We ran GGA-PBEsol on Au₃CuTi₄ [Pmm2] and found that its B_0 is 152 GPa.

We ran r2SCAN+rVV10 on BiAc₃S₃ [Cc] and found that its B_0 is 60 GPa.